[r²SCAN] chromium(III) oxide chloride, nanosheet: IP = 6.50 eV
[HSE] AlAgMg2S4 (100) (space group No. 121), t_film = 11.3 Å: IP = 6.93 eV
[GGA-PBEsol] ordered ZnS0.25Se0.75 (11-20) (space group No. 156), t_film = 9.8 Å: IP = 5.82 eV
[HSE12s] double perovskite ScSr2SbO6 (010) (space group No. 14), t_film = 11.4 Å: IP = 7.19 eV
[HISS] LiYF4 (space group I41/a), (001) surface, 8.0 Å film: IP = 11.22 eV
[LDA] Pb2CaO2Cl2, In_Pb in a sheet, 1 out of 10 (remark: doubtful): IP = 5.36 eV
[HSE] SrPtPoO6 (space group P312), (11-20) surface, 8.1 Å film: IP = 6.71 eV
[TASK] BeNaSb (11-20) (space group No. 194), t_film = 4.1 Å: IP = 4.47 eV
[HSE] calcium dioxide (100) (space group No. 33), t_film = 3.5 Å: IP = 6.30 eV
[r²SCAN] Rb2TeO2F4 (space group I4/m), (101) surface, 5.1 Å film: IP = 6.52 eV
[rVV10] TiGeTe4 (space group No. 36), nanosheet, 2-layer slab: IP = 4.74 eV
[r²SCAN] inverse perovskite Ba3GeO (100) (space group No. 62), t_film = 3.8 Å: IP = 2.09 eV
[HSE] CuSrSb (11-20) (space group No. 194), t_film = 6.7 Å: IP = 4.18 eV
[HSEsol] ScNaCs2H6, thin film exposing the (110) face, approximately 9 Å thick, with F on the outermost H sites: IP = 5.94 eV
[r²SCAN] PdPt3S8 (space group No. 166), nanosheet, 2-layer slab: IP = 6.24 eV
[r²SCAN] YFBr2 (space group No. 71), nanosheet, 2-layer slab: IP = 7.79 eV